DFT results

| formula | case | method | remark | result |
|---|---|---|---|---|
| B interstitial at the Σ3 (111)[11̄0] symmetric tilt grain boundary in CsCl-type NiAl | 1 solute atom per 0.57 nm² | RPBE | not checked against measurements | interstitial segregation energy from bulk NiAl at the lowest-energy segregation site (negative if exothermic) -1.24 eV |
| interstitial carbon at the commensurate Ru(0001)/NiAl(110) interface | 0.93 nm² of interface per solute atom, supercell with 8:15 surface cells, rotation angle 30°, in-plane strains in Ru of -0.2% and -2.2% | DFT (PBEsol) | not checked against measurements; an idealized interface, with no sites tried inside the Ru | interstitial segregation energy from bulk NiAl at the lowest-energy segregation site (negative if exothermic) -2.41 eV |
| interstitial H at the coincidence interface of NiAl(110) with bcc Ta(110) | 0.70 nm² of interface per solute atom, supercell with 2:3 surface cells, rotation angle 0°, in-plane strains in Ta of 0.1% and 0.1% | DFT (PBEsol) | not checked against measurements; an idealized interface, with no sites tried inside the Ta | interstitial segregation energy from bulk NiAl at the lowest-energy segregation site (negative if exothermic) -1.00 eV |
| interstitial B at the coincidence interface of NiAl(110) with Si-terminated 3C-SiC(111) | solute coverage 1 atom per 1.16 nm², 10:14 coincidence cell, 10.9° rotation, SiC strained 1.4% and -0.6% | DFT (r2SCAN) | not checked against measurements; an idealized interface, with no sites tried inside the SiC | interstitial segregation energy from bulk NiAl at the lowest-energy segregation site (negative if exothermic) -2.93 eV |
| H in an interstitial site at the commensurate NiAl(110)/low-quartz SiO₂(0001) interface with O termination on the SiO₂ side | solute coverage 1 atom per 1.74 nm², 15:8 coincidence cell, 30° rotation, SiO₂ strained 2.9% and 0.8% | RPBE | not checked against measurements; an idealized interface, with no sites tried inside the SiO2; the partner has distorted | interstitial segregation energy from bulk NiAl at the lowest-energy segregation site (negative if exothermic) -1.29 eV |
| interstitial C at the coincidence interface of NiAl(110) with two sheets of graphene | 1.04 nm² per solute atom, 9:20 coincidence of surface unit cells, 30° in-plane rotation, strain in graphene of 0.8% and -1.2% | r2SCAN+rVV10 | not checked against measurements; an idealized interface, with no sites tried inside the graphene | interstitial segregation energy from bulk NiAl at the lowest-energy segregation site (negative if exothermic) -2.17 eV |
| interstitial oxygen at the coincidence boundary between NiAl(110) and the Ta-terminated (0001) surface of WC-type TaN | preferred interstitial site, one solute in every 1.51 nm², 13:20 surface cells coincident, 16.1° twist, TaN lattice strained by 1.5% and -0.6% | DFT (r2SCAN) | not checked against measurements; an idealized interface, with no sites tried inside the TaN | interstitial segregation energy with respect to bulk NiAl (negative if segregation is exothermic) -2.54 eV |